Calculations on ZnCdSi2As4 (space group I-4) with PBEsol (remark: doubtful) yield a one-third of the trace of the high-frequency dielectric tensor of 13.73 and a mean long-wavelength refractive index of 3.705.